Within PBEsol, NbZrPb₂O₆ in P4/mmm (initially P4/mmm) is found to have an electronic DOS in a window of about ±0.2 eV centered on the Fermi energy of 0.357 states/eV per atom.
Within PBEsol, Sn₂PdCu₂Ag₃ in R3m is found to have a ρ of 10.02 g/cc, a mean NN distance of 2.749 Å, a lattice parameter a of 4.525 Å, a lattice parameter c of 22.28 Å and a mean distance d_avg of the 8 nearest atoms from the Pd site of 2.776 Å.
AgZr₂C in P6₃/mmc was studied in PET-OMat-S (machine-learned potential), where its mean atomic volume equals 17.4 Å³ per atom.
Within PW91, AlB₂N₂As in Cm is found to have an electronic DOS in a window of about ±0.2 eV centered on the Fermi energy of 0.148 states/eV per atom.
Ga₆AsSb₅ in Cm was studied in PBE0, where its calculated band gap E_g equals 1.09 eV.
Within PBE, CoRu3AgCd3 in P4mm is found to have an electronic DOS in a window of about ±0.2 eV centered on the Fermi energy of 1.099 states/eV per atom, a degree of spin polarisation around E_F of -3.57 % and a maximum atom-resolved spin moment of 1.571 Bohr magnetons.
Ge₅Si₃ in P3m1 (uniaxial strain ε = -0.5% along [112̄0]) was studied in PBE, where its avg. transverse strain ε_T equals 0.090 %.
Within r2SCAN, spinel tin(IV) nitride in Fd3̄m is found to have a mean atomic volume of 13.2 Å³ per atom.
Within PBE, chalcopyrite cadmium silicon diarsenide (+3% equibiaxial strain in (001)) is found to have an E_strained − E_unstrained of 9.948 meV per atom and a mean biaxial stress (tension positive) of 2.100 GPa.
Within PBE+U, RbK2Mn2O4 in Cmcm is found to have a maximum atom-resolved spin moment of 3.700 Bohr magnetons.
Within PBE, SnZnSe₂ in Pm is found to have a CBM effective mass of 0.26 m_0.
Within PW91, In₂Cd₃GeO₈ in Cm is found to have a calculated band gap E_g of 0.30 eV.
Pd4SiGe3 in Pm (at 10 GPa) was studied in PBEsol, where its electronic DOS in a window of about ±0.2 eV centered on the Fermi energy equals 0.234 states/eV per atom.
TaK₂SbO₆ in Fm3̄m was studied in PBEsol, where its polycrystalline longitudinal sound velocity equals 7.473 km/s, its transverse sound velocity v_t of the polycrystalline aggregate equals 4.445 km/s and its θ_D from elastic constants equals 629.5 K.
Within optB88-vdW, stannous oxide (SnO) in Pmn2₁ is found to have an isotropic shear modulus μ (Hill approximation) of 9.24 GPa, a Young's modulus (Voigt–Reuss–Hill average) of 23.39 GPa and a ΔE relative to P4/nmm of 64.64 meV per atom.
AgRe₂ in Cmmm was studied in TPSS (remark: doubtful: it includes the strain energy of another functional's geometry), where its ΔE_f equals 0.63 eV/atom.